{"formula": "Cs2MnF4", "sg": "No. 139", "xc": "hybrid DFT (HSE06)", "remark": "not the ground state", "ΔE_f [eV atom⁻¹]": -2.87}
{"formula": "MoAg4", "sg": "No. 139", "xc": "hybrid DFT (HSE06)", "ΔE_f [eV atom⁻¹]": 0.32}
{"formula": "Na2InGaTe4", "sg": "Amm2", "xc": "DFT (r2SCAN)", "ΔE_f [eV atom⁻¹]": -0.69}
{"formula": "Cr6Al2O", "sg": "No. 164", "xc": "DFT (r2SCAN)", "ΔE_f [eV atom⁻¹]": -0.04}